{"formula": "Ni4GeSi3", "sg": "P21/m", "xc": "DFT (r2SCAN)", "weight gain in the first step of aluminum uptake [%]": 6.9}
{"formula": "Ta₄CN₃", "sg": "P-6m2", "xc": "DFT (r2SCAN)", "weight gain in the first step of aluminum uptake [%]": 1.4}